First-principles data

DFT (r2SCAN) gives YTb<sub>4</sub>N<sub>3</sub> (P6<sub>3</sub>/mmc) a bulk elastic modulus of 93 GPa.
r2SCAN+U gives Ta<sub>2</sub>Cu<sub>3</sub>O<sub>8</sub> (P-1) a calculated VBM–CBM gap of 1.87 eV.
hybrid DFT (HSE06) gives Zn<sub>2</sub>CdMgSe<sub>4</sub> (I-42m) (temperature: 300) a BTE-predicted c-direction phonon thermal conductivity κ<sub>ph</sub> at 300 K in HSE06 of 7.70 W/(m·K).
r2SCAN+rVV10 gives the (010) surface of HgZn3Te4 (Pmn21) an ionization energy of 5.31 eV.
r2SCAN+U gives Na4GaVO4 (R-3m) (wavelength: 633, thickness: 10) a lowest plasma energy E<sub>p</sub> over electric-field directions of 0.20 eV, an intermediate-to-maximum principal plasma frequency ratio of 0.92, a width of the transparency window above the lowest plasmon of 2.14 eV, a reflectance R at λ = 633 nm of 56 %, a Q<sub>LSP</sub> (−ε′/ε″) at 633 nm of 0.00 and a lightness index L* of 71.
DFT (r2SCAN) gives TlInF6 (Pmn21) a magnetic moment of 0.00 μ_B/atom.
DD-RSH-CAM with spin-orbit coupling predicts that AgMgBe2AlTe5 (P1) has a calculated lowest direct band-to-band transition energy minus band gap in DD-RSH-CAM of 0.31 eV.
DFT (r2SCAN) gives V<sub>2</sub>Ga<sub>4</sub>O<sub>11</sub> (P2<sub>1</sub>3) (remark: without LO-TO splitting) a maximum zone-center phonon frequency (no LO-TO splitting) of 1083 1/cm.
DFT (r2SCAN) predicts that BeTaB (C2/m) has a V/N of 9.9 Å³/atom.
DFT (r2SCAN) gives an AuZn<sub>3</sub>AgO<sub>5</sub>(010) slab (Cm) a surface energy γ of 1.21 J/m^2.
DFT (r2SCAN) gives Co2BeB2 (Cmmm) a largest atom-resolved magnetic moment of 0.81 μ_B, a J<sub>s</sub> of 0.00 T, an absolute spin polarisation at the Fermi level of 0.00 % and an energy of the lowest non-ferromagnetic order relative to the ferromagnetic state of -17 meV per magnetic atom.
Boltzmann equation in r2SCAN gives NbAlMg<sub>2</sub>O<sub>6</sub> (R3) (temperature: 300, grain: 20) a direction-averaged lattice contribution to the thermal conductivity at 300 K from Boltzmann transport theory at the r2SCAN level of 8.35 W/(m·K), a worst-direction phonon thermal conductivity k<sub>ph</sub> at 300 K (Boltzmann transport, r2SCAN) of 7.47 W/(m·K), a ratio of maximum to minimum directional lattice thermal conductivity at 300 K from the Boltzmann transport equation with the r2SCAN functional of 1.18, an average frequency-normalised phonon linewidth at 300 K (Boltzmann transport, r2SCAN) of 1.87 %, a wave-like tunneling fraction of the lattice thermal conductivity at 300 K from the Boltzmann transport equation with r2SCAN of 5.05 % and an average lattice thermal conductivity at 300 K for a grain size of 20 nm (r2SCAN) of 3 W/(m·K).
DFT (r2SCAN) predicts that Ga<sub>3</sub>InN<sub>4</sub> (P-4m2) has a V/N of 12.4 Å³/atom.
DFT (r2SCAN) predicts that a Ga<sub>2</sub>LaN<sub>3</sub>(010) slab (Cmc2<sub>1</sub>) has a surface energy γ of 1.21 J/m^2.
r2SCAN+rVV10 gives an Ag<sub>2</sub>SiS<sub>3</sub>(100) slab (Imm2) a surface energy γ of 0.36 J/m^2.
DFT (r2SCAN) predicts that Be<sub>2</sub>CaAs<sub>2</sub> (P-3m1) has a bulk elastic modulus of 75 GPa.
Boltzmann equation in r2SCAN gives CuAl3As2Te2 (P-4m2) (temperature: 300) an average lattice thermal conductivity at 300 K (r2SCAN) of 14.3 W/(m·K), a worst-direction phonon thermal conductivity k<sub>ph</sub> at 300 K (Boltzmann transport, r2SCAN) of 8.24 W/(m·K), a ratio of maximum to minimum directional lattice thermal conductivity at 300 K from the Boltzmann transport equation with the r2SCAN functional of 2.09, an average frequency-normalised phonon linewidth at 300 K (Boltzmann transport, r2SCAN) of 0.59 % and a wave-like tunneling fraction of the lattice thermal conductivity at 300 K from the Boltzmann transport equation with r2SCAN of 0.39 %.
hybrid DFT (HSE06) gives Mg<sub>2</sub>GeSiAs<sub>4</sub> (I-4) a calculated minimum direct energy gap of 1.87 eV.
Experimentally, FeSe2 (Pnnm) has a band gap of 1.0 eV (orthorhombic). hybrid DFT (HSE06) gives marcasite-type FeSe<sub>2</sub> a calculated VBM–CBM gap of 1.59 eV.
DFT (r2SCAN) gives BeNb<sub>5</sub>Si<sub>2</sub> (I4/mcm) a shear modulus G of 124 GPa and an E of 304 GPa.
hybrid DFT (HSE06) predicts that Ta<sub>3</sub>Bi<sub>2</sub>Te<sub>5</sub> (I-43m) has a calculated VBM–CBM gap of 0.71 eV.
DFT (r2SCAN) predicts that VScC<sub>2</sub> (P-6m2) has a line resistivity at 8 nm linewidth and 300 K (square cross-section, r2SCAN with any spin-orbit coupling correction) of 22.4 uOhm cm, an electron Drude lifetime τ<sub>D</sub> at T = 300 K from r2SCAN, with spin–orbit correction if any of 17.9 fs, a ρ<sub>ph</sub>(77 K) from Ziman's formula (r2SCAN, with any SOC correction) of 0.48 uOhm cm, a Drude plasma energy at the r2SCAN level, with any correction for the spin-orbit interaction of 4.46 eV, a temperature coefficient of resistivity (TCR) due to electron-phonon scattering at 300 K of 0.530 % per K and a r2SCAN electrical resistivity anisotropy ratio (max/min, including any SOC correction) of 1.95.
DFT (r2SCAN) predicts that Al<sub>7</sub>Hf<sub>6</sub> (R-3m) has a mass per unit volume of 8.89 g/cm³, an E<sub>compound</sub> − E<sub>competing</sub> phases of -12 meV atom⁻¹, an E<sub>coh</sub> per atom of 5.40 eV/atom and a density of states at the Fermi level of 0.39 per eV per atom.
DFT (r2SCAN) gives a Zr<sub>2</sub>HfN<sub>4</sub>(0001) slab (R-3m) an ionization energy of 6.05 eV.